Simulation summary

Formula  Space group  System  Theory  Calculated bandgap energy [eV]
YNiGe$_{2}$  Cmcm, No. 63  +1% biaxial strain in the (010) plane  r2SCAN meta-GGA  0.0
Ti3MoGa2  Cmmm  -  PBEsol+DMFT  0.0
PbGaBO4  Pnma  -  HSE06 hybrid DFT  4.3
Mg$_{2}$MnTeO$_{6}$  P1, No. 1  spins up-up-down  HSE06 hybrid DFT  2.4
Ga4B3P7  R3  -  HSE06 hybrid DFT  2.0
Cd$_{2}$HgZnTe$_{4}$  Cm, No. 8  +3% shear strain between [001] and [010]  r2SCAN meta-GGA  0.7
YPd$_{6}$Sb  P4/mmm, No. 123  -  LAK  0.0
Ra2LaOsO6  Fm-3m  +2% biaxial strain in the (001) plane  DFT (PBEsol)  0.0
SiF$_{4}$  C2/c, No. 15  -  TASK  11.8
Ru$_{3}$Rh$_{2}$Co$_{2}$  C2/m, No. 12  -  PBEsol+DMFT  0.0
GeSi$_{3}$C$_{3}$Sn  P3m1, No. 156  -  M06-SX  0.0
Cu$_{4}$Lu$_{4}$Se$_{7}$S  Imm2, No. 44  -  HSE06 hybrid DFT  2.4